Calculated properties

* CMgN2 in R-3m, no. 166, uniaxial strain ε = -1% along [0001]: r²SCAN+rVV10 theoretical band gap 4.29 eV
* HfS3 in Cmcm, no. 63: optB88-vdW theoretical band gap 0.95 eV [measured: HfS3 (ZrSe3 type, P21/m): optical gap 1.95 eV (diffuse reflectance spectroscopy)]
* CSe2 in P4_2/mnm, no. 136: HSE06+D3 theoretical band gap 3.25 eV
* C6Si2V3W in P3m1, no. 156: r²SCAN theoretical band gap 0.00 eV
* Al2Mg2Se3Te2 in P-3m1, no. 164: MGGAC theoretical band gap 2.79 eV
* InSb in Pmna, -3% uniaxial strain along [001]: r²SCAN theoretical band gap 0.00 eV [measured: unstrained InSb (zincblende, F-43m): band gap 0.17 eV (300 K)]
* GaMnPd2 in Fm-3m, no. 225: LDA theoretical band gap 0.00 eV
* C4H7BrINTe2 in Cc, no. 9: GGA-PBEsol theoretical band gap 1.59 eV
* O3Sr in P-42_1m, no. 113: HSE theoretical band gap 4.70 eV
* As in Imma, no. 74: HSE12 theoretical band gap 0.00 eV [measured: As (amorphous): band gap 1.18 eV (300 K)]
* Al3Ru in P6_3/mmc, no. 194, biaxially strained by +1% in the (11-20) plane: GGA-PBEsol theoretical band gap 0.00 eV
* Ge12PbSn3 in P3m1, no. 156, uniaxial strain ε = +1% along [11-20]: optPBE-vdW theoretical band gap 0.00 eV
* Ni2W in C2/m, no. 12: HSE theoretical band gap 0.00 eV
* Cl3F3GeSi in C2/m, no. 12, under 4 GPa: r²SCAN+D3(BJ) theoretical band gap 5.35 eV
* InGaAlSb3 in Cm, +1.5% uniaxial strain along [001]: GGA-PBEsol theoretical band gap 0.21 eV
* CH2ClI in Pna2_1, no. 33, biaxially strained by +1% in the (001) plane: MS0 theoretical band gap 4.12 eV
* CrPt3Te8 in C2/m, no. 12: r²SCAN+rVV10 theoretical band gap 0.00 eV
* HfO8Sn2Zr in Pm, no. 6: LDA theoretical band gap 2.88 eV
* BiI6InNa2 in R3, no. 146, biaxially strained by -0.5% in the (0001) plane: GLLB-SC theoretical band gap 2.74 eV
* Al2GaP2As in Imm2: HSE06@PBE theoretical band gap 2.12 eV
* CoNi3Pt4 in I4/mmm, no. 139: WC theoretical band gap 0.00 eV
* Ca2Ni3Pt in R-3m, no. 166: vdW-DF-cx theoretical band gap 0.00 eV
* Br2CsH in I4/mcm, no. 140: r²SCAN theoretical band gap 5.25 eV
* MoS4Se2Ta2 in P-6m2, no. 187, biaxially strained by -3% in the (0001) plane: r²SCAN+rVV10 theoretical band gap 0.00 eV